According to r2SCAN, a (001)-oriented In2IrBa surface [Cmcm] (8.1 Å thick) has a surface energy of 0.8 J/m².
At the optPBE-vdW level, TiHf2Te6 [C2/m] shows a density of states within about 0.2 eV of the Fermi level of 0.327 states/eV per atom.
At the PBEsol level, a (111)-oriented GaTi3 surface [Pm-3m] (11.5 Å thick) shows a surface energy of 2.1 J/m².
According to PBEsol, MoW2Ta3 [P3m1] has a density of states within about 0.4 eV of the Fermi level of 0.716 states/eV per atom.
At the r2SCAN level, Ga3V [I4/mmm] shows a volume of 14 Å³ per atom.
At the optB86b-vdW level, In incorporated on the Zn sublattice (9-fold site) in Zn3Pt2Ge2 [P6_3/mmc] (1 in every 18 substituted) (remark: doubtful: it includes the strain energy of another functional's geometry) shows a substitution energy of 0.8 eV.
According to GAM, a neutral Ge vacancy in a sheet of Ge6SnSe8 (cell size N_atoms = 30) has an electron affinity of 4.6 eV.
At the PBEsol level, a (100)-oriented film of NiScC2 (thickness of about 8 Å, with substitution of the outermost Ni by Fe) shows a mean distance to the nearest neighbour of 1.737 Å, a height between the outermost atoms of 6.694 Å and a distance from a replaced site to the nearest atom of the rest of the film of 1.973 Å.
At the TASK level, a neutral F vacancy (site 1 of 4) in Ge2OF4 [Cc] (28-atom cell) shows a net spin moment of the cell of 1 μB.
At the HSE06 level, KRbCa2As2 [P4mm] shows a median energy of the optical transitions of 4.638 eV.
At the MACE-MPA-0+D3(BJ) (machine-learned potential) level, P incorporated on the S sublattice (site 5 of 8) in Zn5Mg3S8 [P3m1] (1 in every 24 substituted) shows a substitution energy of 3.1 eV.
According to AM05, a neutral Cu vacancy (site 2 of 3) in YZr2Cu9 [R-3m] (36-atom cell) has a density of states within about 0.4 eV of the Fermi level of 0.751 states/eV per atom.